- O₂RbTm (R3̄m, rhombohedral), temperature: 300 K: DFT-r2SCAN frequency at which the normalised accumulated lattice thermal conductivity reaches 50% 87 cm⁻¹, frequency at which the normalised accumulated lattice thermal conductivity reaches 90% 156 cm⁻¹
- SrPdWO6 (P312): DFT-r2SCAN (remark: signs depend on the cell's orientation) NLO coefficient d22 5.46 pm/V